First-principles data

At the PBEsol on HSE06 geometries level, a Si vacancy (charge -2; spin moment 2 μB; 5.3 Å into the 4H-SiC from the interface; nearest its centre are C at 2.0 Å, C at 2.1 Å and C at 2.1 Å) in a stack of 4H-SiC(11-20) with an overlayer of SiO2 (remark: atoms' shifts narrowly missed their lab check; one small model of the interface) shows an initial-state contribution to the defect-induced Si 2p binding-energy shift ΔEB of an individual atom 3.1 Å from the defect center (algebraically 3rd highest of 3 distinct shifts at that distance) of -1.26 eV, an initial-state Si 2p BE shift due to the defect for the atom with the 2nd highest of 3 distinct values 3.1 Å from its center of -1.07 eV, an initial-state Si 2p binding-energy shift caused by the defect (mean over 5 atoms 3.1 Å from the defect's centre, the highest in value of 3 sorts there) of -0.85 eV and a defect-induced initial-state C 1s core-level shift for one atom 3.6 Å from the defect center of -0.82 eV.